crystal	space group	case	method	remark	result
Ag3AsS3Te	R3m	-	PBEsol	-	formation energy from the elements 0.12 eV/atom
Mn3TaHf2	R-3m	-	MACE-MPA-0 (machine-learned potential)	without LO-TO splitting	top zone-centre optical mode 254 1/cm
ZnPb3SeTe3	P3m1	-	PBEsol	-	electron band mass 0.37 m_0
InAuNi2	P4/mmm	-	r²SCAN	-	length of lattice vector a 4.009 Å; lattice constant c 3.585 Å; ρ 12.37 g/cc; nearest-neighbor distance averaged over all atoms 2.689 Å; shortest center-to-vertex distance in the In coordination polyhedron 2.689 Å; longest In–X distance (X = first-shell neighbor) 2.835 Å
GaNi2Mg	Fm-3m	-	HSE06	-	calculated bandgap energy 0.00 eV
GaPtHfLi	F-43m	-	MACE-MPA-0 (machine-learned potential)	-	formation energy from the elements -0.81 eV/atom
TiZr2HfTe8	P2/m	external pressure of 4 GPa	r2SCAN+D3(BJ)	-	length of lattice vector a 6.623 Å; cell parameter along the b axis 3.822 Å; lattice constant c 12.73 Å; ρ 7.365 g/cc; nearest-neighbor distance averaged over all atoms 2.813 Å; shortest center-to-vertex distance in the Hf coordination polyhedron 2.822 Å
Hf4CN	I41md	-	PBEsol	-	electronic density of states near the Fermi level (within about 0.4 eV) 0.490 states/eV per atom; modulus of rigidity (Hill average) 106.0 GPa; Young's modulus (Voigt–Reuss–Hill average) 269.6 GPa; elastic stiffness coefficient c11 372.0 GPa; elastic stiffness coefficient c12 98.61 GPa; elastic stiffness coefficient c13 108.6 GPa